First-principles data

Calculations on GaC5NH5I3 (P-1) with r²SCAN+rVV10 yield an electrons per atom (filled shells, N 2p) of 3.5, a band centre from the valence band top (filled shells, N 2p) of -5.61 eV, an electrons per atom (filled shells, H 1s) of 0.7, a band centre from the valence band top (filled shells, H 1s) of -6.20 eV, an electrons per atom (filled shells, Ga 4s) of 1.0 and a band centre from the valence band top (filled shells, Ga 4s) of -6.85 eV.
Calculations on BaBePuN3 (P21/m) with r²SCAN yield an electrons per atom (filled shells, N 2p) of 4.0 and a band centre from the Fermi level (filled shells, N 2p) of -2.84 eV.
Calculations on Au2InSbSe4 (P1) with r²SCAN+rVV10 yield an electrons per atom (filled shells, Au 5d) of 9.6, a band centre from the valence band top (filled shells, Au 5d) of -3.29 eV, an electrons per atom (filled shells, In 5s) of 1.1, a band centre from the valence band top (filled shells, In 5s) of -6.13 eV, an electrons per atom (filled shells, In 5p) of 1.6 and an electrons per atom (filled shells, Sb 5s) of 1.9.
With r²SCAN, we obtain for MnCoRhGa (F-43m) an electrons per atom (filled shells, Ga 4s) of 1.2, a band centre from the Fermi level (filled shells, Ga 4s) of -7.46 eV, an electrons per atom (filled shells, Ga 4p) of 2.6 and a band centre from the Fermi level (filled shells, Ga 4p) of -3.80 eV.